Calculated properties

LiYAlSi2 (space group Imm2) | GGA-PBE | theoretical Eg: 0.0 eV